Computed values

* amorphous Sb40As21Si9Se30: r²SCAN (remark: a learned potential made the glass) static dielectric constant 21.7
* a-Si0.93Zr0.07O0.82N0.79: r²SCAN (remark: a learned potential made the glass) static dielectric constant 7.18
* a-La2O3–Nb2O5–ZrO2–Bi2O3 (25 mol% La2O3, 21.9 mol% Nb2O5, 43.8 mol% ZrO2, 9.4 mol% Bi2O3): r²SCAN (remark: a learned potential made the glass) static dielectric constant 24.1
* a-Ta2O5-La2O3 (molar ratio 77:23): r²SCAN (remark: a learned potential made the glass) static dielectric constant 20.3
* amorphous Zr30Ta29Ti21Hf20 oxide: r²SCAN (remark: a learned potential made the glass) static dielectric constant 20.8
* a-TiO2–Nb2O5 (71.8 mol% TiO2, 28.2 mol% Nb2O5): r²SCAN (remark: a learned potential made the glass) static dielectric constant 26.7
* a-SiO2–La2O3–B2O3–P2O5 (66.7 mol% SiO2, 14 mol% La2O3, 12.7 mol% B2O3, 6.7 mol% P2O5): r²SCAN (remark: a learned potential made the glass) static dielectric constant 6.69
* amorphous Zn58Sn42 oxide: r²SCAN (remark: a learned potential made the glass) static dielectric constant 14.2
* a-Al2O3–SiO2–HfO2–TiO2 (30.7 mol% Al2O3, 27.5 mol% SiO2, 24.8 mol% HfO2, 17 mol% TiO2): r²SCAN (remark: a learned potential made the glass) static dielectric constant 10.1
* amorphous Zr61Hf20Y19 oxynitride with 50% N: r²SCAN (remark: a learned potential made the glass) static dielectric constant 24.2
* amorphous Al61Si25B14 oxide: r²SCAN (remark: a learned potential made the glass) static dielectric constant 6.73
* a-Si0.7Al0.3O0.52N0.89: r²SCAN (remark: a learned potential made the glass) static dielectric constant 8.46
* a-Se28Ge27Sb26S19: r²SCAN (remark: a learned potential made the glass) static dielectric constant 24.6
* amorphous Si71C29 at 2.454 g/cm³: r²SCAN (remark: a learned potential made the glass) static dielectric constant 18.4
* a-B2O3–CaO (50.4 mol% B2O3, 49.6 mol% CaO): r²SCAN (remark: a learned potential made the glass) static dielectric constant 7.58
* amorphous Zn62Sn38 oxide: r²SCAN (remark: a learned potential made the glass) static dielectric constant 14.8